DFT results

bare monoclinic HfO2(-111), one impact of a neutral 35 eV Ar atom, incident along the normal, aimed at a point 0.1 Å from the highest Hf atom, on a line that passes 1.69 Å from O at the top and 0.10 Å from Hf 0.9 Å below the top, slab at 0 K, depths below the host's highest atom, negative above it by r2SCAN molecular dynamics (remark: one trajectory, not a mean) → kinetic energy of the projectile (at 32.7 fs) 11.36 eV, kinetic energy of the projectile (at 40.7 fs) 15.21 eV, kinetic energy of the projectile (at 48.3 fs) 15.53 eV, kinetic energy of the projectile (at 55.8 fs) 15.56 eV
clean (100)-oriented tungsten surface, one impact of a neutral 8 eV He atom, incident along the normal, on a line that passes 1.86 Å from W at the top and 1.91 Å from W at the top, slab at 0 K, depths below the host's highest atom, negative above it by r2SCAN molecular dynamics (remark: one trajectory, not a mean) → kinetic energy of the projectile (at 22.8 fs) 1.31 eV, kinetic energy of the projectile (at 26.6 fs) 1.72 eV, kinetic energy of the projectile (at 41.2 fs) 3.59 eV, kinetic energy of the projectile (at 49.7 fs) 6.16 eV, kinetic energy of the projectile (at 53.4 fs) 6.53 eV, kinetic energy of the projectile (at 60.7 fs) 6.72 eV
clean (0001)-oriented ruthenium surface, one impact of a neutral 15 eV Ar atom, incident along the normal, aimed at a point 0.1 Å from the middle of the widest gap between the top atoms, on a line that passes 1.46 Å from Ru at the top and 1.58 Å from Ru at the top, slab at 0 K, depths below the host's highest atom, negative above it by r2SCAN molecular dynamics (remark: one trajectory, not a mean) → kinetic energy of the projectile (at 1.3 fs) 15.03 eV, kinetic energy of the projectile (at 8.9 fs) 14.98 eV, kinetic energy of the projectile (at 16.6 fs) 14.64 eV, kinetic energy of the projectile (at 24.4 fs) 13.28 eV, kinetic energy of the projectile (at 33.1 fs) 8.72 eV, kinetic energy of the projectile (at 39.9 fs) 3.06 eV
clean (111)-oriented platinum surface, one impact of a neutral 6.8 eV Xe atom, incident at 45° from the normal, on a line that passes 1.08 Å from Pt at the top and 1.87 Å from Pt at the top, slab at 0 K, depths below the host's highest atom, negative above it by r2SCAN molecular dynamics (remark: one trajectory, not a mean) → kinetic energy of the projectile (at 1.3 fs) 6.87 eV, kinetic energy of the projectile (at 24 fs) 6.91 eV, kinetic energy of the projectile (at 44.4 fs) 6.92 eV, kinetic energy of the projectile (at 64.8 fs) 6.78 eV, kinetic energy of the projectile (at 85.7 fs) 6.14 eV, kinetic energy of the projectile (at 108.3 fs) 4.75 eV
amorphous SiO2 with 1.4 free OH groups per nm², one impact of a neutral 25 eV Ar atom, incident along the normal, on a line that passes 0.34 Å from O 0.6 Å below the top and 1.46 Å from Si 1.2 Å below the top, slab at 0 K, at the moment of the greatest force on the projectile by r2SCAN molecular dynamics (remark: the total energy wasn't well conserved; one trajectory, not a mean; a learned potential made the glass) → kinetic energy of the projectile 10.43 eV
(0001) surface of graphite, one impact of a neutral 5 eV Ar atom, incident at 60° from the normal, on a line that passes 1.38 Å from C at the top and 1.31 Å from C at the top, slab at 0 K, at the moment of the greatest force on the projectile by r2SCAN molecular dynamics (remark: the total energy wasn't well conserved; one trajectory, not a mean) → kinetic energy of the projectile 3.79 eV
bare Si(100), with buckled dimers (p(2×2)), one impact of a neutral 35 eV Ar atom, incident along the normal, on a line that passes 1.79 Å from Si at the top and 0.84 Å from Si 1.4 Å below the top, slab at 0 K, depths below the host's highest atom, negative above it by r2SCAN molecular dynamics (remark: one trajectory, not a mean) → kinetic energy of the projectile (at 1 fs) 34.99 eV, kinetic energy of the projectile (at 6 fs) 34.89 eV, kinetic energy of the projectile (at 11 fs) 34.43 eV, kinetic energy of the projectile (at 16.1 fs) 33.04 eV, kinetic energy of the projectile (at 21.3 fs) 29.99 eV, kinetic energy of the projectile (at 26.9 fs) 25.05 eV
clean (111)-oriented copper surface, one impact of a neutral 15 eV Ar atom, incident along the normal, aimed at a point 0.1 Å from the middle of the widest gap between the top atoms, on a line that passes 1.36 Å from Cu at the top and 1.47 Å from Cu at the top, slab at 0 K, depths below the host's highest atom, negative above it by r2SCAN molecular dynamics (remark: one trajectory, not a mean) → kinetic energy of the projectile (at 1.3 fs) 15.03 eV, kinetic energy of the projectile (at 8.9 fs) 14.94 eV, kinetic energy of the projectile (at 16.6 fs) 14.57 eV, kinetic energy of the projectile (at 24.5 fs) 13.06 eV, kinetic energy of the projectile (at 33.3 fs) 7.88 eV, kinetic energy of the projectile (at 37.8 fs) 4.07 eV